First-principles data

Formula & System & Functional & Remark & Minimum C–F bond length [angstrom] & Longest C-F bond distance [angstrom] & Internuclear distance of the carbon-carbon bond [angstrom] & Δz above the uppermost heavy atom of the adsorbate-free surface [angstrom] \\
\hline
NH2-terminated GaN(0001) with NH3 replacing NH2 on one in four of the top Ga atoms & C atom (in C5HF6O2, which has no bond to the surface; bonded to 3 F and C; one of 2 alike) of reacted hexafluoroacetylacetone (enol) (split into C5HF6O2 (with no bond to the surface) and H (on N)), adsorption density 0.95 nm⁻² & r²SCAN+rVV10 & the slab has an unscreened polarization field; other products may be lower & 1.34 & 1.36 & 1.54 & 3.6 \\
bare monoclinic ZrO2(-111) & C atom (in C2F3O2; bonded to 3 F and C) of reacted CF3COOH (split into C2F3O2 (on Zr) and H (on O)), coverage 0.75 per nm² & r²SCAN+rVV10 & other products may be lower & 1.33 & 1.35 & 1.55 & 2.6 \\